HgP₂ (space group R3m); r2SCAN+rVV10; energy above hull: 41 meV/atom; cohesive energy: 2.57 eV/atom; density: 6.40 g/cm³; formation energy with spin-orbit coupling: 0.058 eV/atom
GaCuTe₂ (space group R3m); r2SCAN+rVV10; mean Bader basin volume (Cu): 16.8 Å³; mean Bader basin volume (Ga): 18.9 Å³; mean Bader basin volume (Te): 36.3 Å³